Calculated properties

1. CdI2-type VBr2 in P-3m1, sheet, 2 layers: HISS (remark: not the ground state) calculated VBM–CBM gap 5.10 eV